* amorphous In-Ga-Zn oxide (In:Ga:Zn = 4:2:3), O atom (bonded to 2 In, 1 Ga and 1 Zn; 3.28 Å from the defect) at interstitial H (charge -1; as a hydroxyl; nearest metals In at 2.3 Å, Zn at 2.5 Å, In at 2.6 Å, Zn at 2.8 Å and In at 2.9 Å): HSE06 on r2SCAN geometries (remark: such values missed their lab check; a learned potential made the glass; metals trap two of the electrons, and in HSE06 such forms are almost never as stable as charge +1; includes a lasting rearrangement of the glass; the sign means little, as η is near 1) quadrupole coupling C_Q of ¹⁷O -2.22 MHz
* amorphous In-Ga-Zn oxide (In:Ga:Zn = 5:1:3), O atom (bonded to 3 In and 1 Zn; 2.64 Å from the defect) (the higher in coupling of 2 such) at an O vacancy holding one H (charge +1; as H on metal; the missing O was bonded to 3 In and 1 Ga; nearest metals Ga at 1.8 Å, In at 2.2 Å, In at 2.3 Å, In at 2.3 Å and In at 3.4 Å): LAK on r2SCAN geometries (remark: such values missed their lab check; a learned potential made the glass) quadrupole coupling C_Q of ¹⁷O 4.08 MHz
* low-density a-InGaZnO₄ model with ρ = 5.24 g·cm⁻³, O atom (bonded to 1 In and 2 Ga; 3.04 Å from the defect) at interstitial H (charge -1; as a hydroxyl; nearest metals Ga at 2.3 Å, Zn at 2.6 Å, Ga at 2.7 Å, Ga at 3.0 Å and In at 3.6 Å): r2SCAN (remark: such values missed their lab check; a learned potential made the glass; metals trap two of the electrons, and in HSE06 such forms are almost never as stable as charge +1) quadrupole coupling C_Q of ¹⁷O 5.09 MHz, field-gradient asymmetry η 0.38
* amorphous In-Ga-Zn-O (In:Ga:Zn = 5:1:6), O atom (bonded to 1 Ga and 2 Zn; 3.49 Å from the defect) at interstitial H (charge +1; as a hydroxyl; nearest metals Zn at 2.6 Å, In at 2.7 Å, In at 2.7 Å, In at 2.9 Å and Zn at 2.9 Å): HSE06 on r2SCAN geometries (remark: such values missed their lab check; a learned potential made the glass; the sign means little, as η is near 1) quadrupole coupling C_Q of ¹⁷O -5.28 MHz